Calculated properties

Crystal & Symmetry & System & Theory & Remark & Result \\
\hline
one Ca atom on free-standing pristine monolayer 1T-SnS2 & - & - & r2SCAN+rVV10 & not checked against measurements; a trap on the path costs more to leave & barrier to cross the sheet from its landing position 2.12 eV \\
polar orthorhombic (Pca21) HfO2 & - & (001) film at +1% biaxial strain, uniform polarization reversal with oxygen crossing the cation planes, through Pbcm & r2SCAN+rVV10 & this method missed its lab check; real films switch at far lower fields & forward-switching intrinsic Ec, from the steepest gradient of the energy–polarization path 17.2 MV/cm; intrinsic coercive field for backward switching, from the steepest slope of the energy path 17.3 MV/cm \\
the transition state of the gas-phase abstraction MoCl4 + SiH3 → MoCl3 + SiH3Cl & - & quartet path & ωB97X-D3(BJ) & - & r(Mo–Cl) for the bond being broken 2.32 angstrom; MBO(Mo–Cl) for the breaking bond 0.80; Si···Cl separation in the nascent bond 2.48 angstrom; forming-bond Si-Cl Mayer BO 0.45 \\
bare Mo(110) & - & reaction HfCl4 → HfCl3* + Cl* at a full inhibitor layer of pyridine (bound by pyridine → C5H4N* + ½ H2; 4.6 per nm²), 1.54 nm² cell & r2SCAN+rVV10 & not checked against measurements; other bonds change too & reaction energy from the separated reactants to the adsorbed products -0.74 eV \\
an isolated pair of neutral K and Ga atoms & - & lowest electronic state found, head-on collision, by centre-of-mass energy & scalar-relativistic LDA & not checked against measurements & r_min at 1000 eV 0.517 angstrom; r_min at 3000 eV 0.3463 angstrom \\
fluorinated (-111) facet of m-ZrO2 carrying 18.0 F per square nanometre & - & reaction Zr* + 4 F* + 4 Sn(acac)2(g) → Zr vacancy + Zr(acac)4(g) + 4 SnF(acac)(g) at a top Zr atom (originally bonded to already come out onto the surface, 6.4 Å from its site, and has 6 F), rebuilt surface geometry, in-plane cell area 1.33 nm² & rev-vdW-DF2//r2SCAN+rVV10 & r2SCAN+rVV10 missed its lab check on which materials etch; the surface has many rebuilt forms, and lower ones may exist; the surface is metastable, as it has a lower form & total reaction energy per atom removed 1.40 eV \\
monoclinic boron carbide (B4C) & Cm & antimony atom occupying a carbon lattice site (Sb_C), at the 2a Wyckoff position with 6 B nearest neighbours, average distance 1.74 Å & DD-RSH-CAM & this method missed its lab check & most positive stable charge 1 e; lowest stable defect charge state -1 e \\
gas-phase dissociation MoCpH(CO)2⁺ → MoCp(CO)2 + H⁺ & - & - & ωB97M-V//ωB97X-D3(BJ) & not checked against measurements & E_diss at 0 K 9.13 eV \\
IrAl & Pm-3m & F trapped at a vacancy of Al, F next to 8 Ir and 6 Al & DFT (r2SCAN) & not checked against measurements; the real crystal is probably full of vacancies, unlike this ideal one & binding energy Eb between the vacancy and the F interstitial (zero-point vibrations omitted, positive if binding is favourable) 1.91 eV; ZPE-corrected binding energy of interstitial fluorine to the vacancy (positive for attraction) 1.94 eV \\
noncentrosymmetric orthorhombic Pca2₁ polymorph of ZrO2 & - & film orientation (111), biaxial strain -1%, switching mode uniform, path with polar and spacer layers exchanged & r2SCAN+rVV10 & - & volume per cation site at the transition state 33.74 Å3; calculated E_gap (at the transition state) 4.72 eV \\
a 3-atom Au cluster on TiN(111), with a full layer of NH in the places of the next N & - & lowest form found, unreacted with the surface & r2SCAN+rVV10 & this method missed its lab check; an idealized termination & cluster binding energy per atom vs. separated adatoms on the surface (positive = bound) 0.59 eV; detachment energy of one atom to an isolated adatom 1.12 eV; energy per atom relative to the bulk metal 1.52 eV; binding energy per atom relative to free atoms (positive = bound) 2.30 eV \\
near-interfacial V_O defect containing 2 added H atoms, a-HfO2 on a-InGaZn4O7 & - & 0.9 Å from interface 2 on the amorphous InGaZn4O7 side & DFT (r2SCAN) & one site in one model; a nearby site is lower; a lower state of another sort isn't counted; a lower structure may be missing; the passivant doesn't stay bonded at the defect; not checked against measurements & energy released on binding 2 free H atoms, for EF = E_VBM of amorphous InGaZn4O7 8.78 eV \\
the gas-phase dissociative electron attachment e⁻ + TiCp(NH2)2 → TiCp(NH2)⁻ + NH2 & - & - & B2GP-PLYP-D3(BJ)//ωB97X-D3(BJ) & not checked against measurements; a ground state's spin is unsure & 0 K thermochemical threshold energy 4.01 eV \\
gas-phase dissociation BMe2(NEtMe)⁺ → BMe(NEtMe) + CH3⁺ & - & - & ωB97M-V//ωB97X-D3(BJ) & not checked against measurements & E_diss at 0 K 5.87 eV \\
clean silicon (001) 2×1 surface under an equibiaxial in-plane strain of +3.0% & - & reaction Sn (second layer) + Si (top layer) → Sn (top layer) + Si (second layer) (direct exchange between the top two layers; the two bonded atoms swap places directly, with no adatom or vacancy to help), 2.51 nm² simulation cell & RPBE//r2SCAN+rVV10 & not checked against measurements & reaction energy (ΔE_rxn) -0.47 eV; best-site reaction energy to the product, among the sites sampled -0.64 eV \\
CH3CH(CH3)OH adsorbed on Ir(111) with an F precoverage of 11.6 nm⁻² & - & periodic surface cell of 1.03 square nanometres & rev-vdW-DF2 & this method missed its lab check on clean surfaces & binding energy to the surface (negative if bound) -2.29 eV; change in adsorbate binding energy from the clean surface (positive = weakened, negative = strengthened) -1.42 eV \\
cubic ordered InAs0.25P0.75 & P-43m & boron atom occupying a phosphorus lattice site (B_P), ordered alloy & G₀W₀@r2SCAN + r2SCAN+rVV10 relaxation energies & not converged with the cell's size; not checked against measurements & (1-/2-) charge transition level above the VBM 0.57 eV \\
gas-phase dissociation Ta(OEt)2 → Ta(OEt) + OEt & - & - & PBE0-D3(BJ)//ωB97X-D3(BJ) & not checked against measurements; a ground state's spin is unsure; a structure keeps a stray imaginary mode & BDE at 0 K 5.22 eV \\
a-SiO2 slab with 4.1 surface OH per nm² & - & reaction CCTBA → Co2(CO)5(C6H10)* + CO (CCTBA = dicobalt hexacarbonyl tert-butylacetylene), cell footprint 1.45 nm², gas pressure set to 10 Pa & transition-state theory on rev-vdW-DF2//r2SCAN+rVV10 & this method missed its lab check on sticking probabilities; a lower path may exist; one patch of a glass that a learned potential made; the saddle may be that of another motion; the slab has a lower form & Arrhenius activation energy at 250 °C, relative to the adsorbed state 1.69 eV; log10 of the first-order rate constant for reaction of the adsorbed species, in s⁻¹, at 250 °C -1.1; log kb (base 10, backward reaction, s⁻¹) at 250 °C 9.2; log10 of the reaction probability per impingement at T = 250 °C -13.1 \\
tetragonal ordered Ge0.25Si0.75 & P-4m2 & interstitial carbon (C_i), ordered alloy, under the most favorable growth conditions for the defect, Δμ_C = -0.59 eV relative to the elemental phase & r2SCAN with HSE06 band edges & a lower state may be missing; not checked against measurements & defect formation energy at the valence band maximum (q = +1) 3.73 eV; defect formation energy at the valence band maximum (q = 0) 3.98 eV; defect formation energy at the valence band maximum (q = -1) 4.86 eV; defect formation energy at the valence band maximum (q = -2) 6.44 eV; defect formation energy with EF halfway between the VBM and CBM 3.98 eV \\
reaction LaH3(g) + e⁻ → LaH2(g) + H⁻(g) & - & - & PBE0-D3(BJ)//ωB97X-D3(BJ) & not checked against measurements & 0 K thermochemical threshold energy 2.20 eV \\
Mg-doped InAs (F-43m, 6.6×10²⁰ cm⁻³, 3.7% of In sites substituted) & - & neutral dopant repeated periodically, cell clamped at the dopant-free r2SCAN+rVV10 lattice, SO coupling ignored & HSE06 on r2SCAN geometries & this method missed its lab check & BM shift (undoped host, RBA, same hole density p) 0.414 eV; optical effective mass m*_opt (undoped host, rigid bands, same hole concentration) 0.457 m_0; unscreened plasma energy of the undoped host in the rigid-band approximation at the same hole concentration 1.41 eV \\
bare AlN(10-10) & - & C atom (in CH3In; bonded to 3 H and In) of reacted InMe3 (split into CH3In (on N) and 2 × CH3 (on Al)), coverage 1.08 per nm² & r2SCAN ΔSCF on r2SCAN+rVV10 geometries & not checked against measurements; other products may be lower & C 1s core-level shift relative to C bonded to 3 H and In in gas-phase InMe3 0.13 eV; initial-state part of the C 1s shift (relative to C bonded to 3 H and In in gaseous InMe3) 1.40 eV; final-state (screening) part of the C 1s shift (relative to C bonded to 3 H and In in gaseous InMe3) -1.27 eV \\
non-crystalline In–Ga–Zn oxide with [In]:[Ga]:[Zn] = 2:1:1 & - & O atom (bonded to 1 In, 2 Ga and 1 Zn; 2.79 Å from the defect) at an O vacancy holding one H (charge +1; as H on metal; the missing O was bonded to 2 In and 1 Ga; nearest metals In at 2.1 Å, In at 2.4 Å, Zn at 2.6 Å, Ga at 2.7 Å and Zn at 3.1 Å) & LAK on r2SCAN geometries & such values missed their lab check; a learned potential made the glass & oxygen-17 quadrupolar coupling C_Q 2.87 MHz \\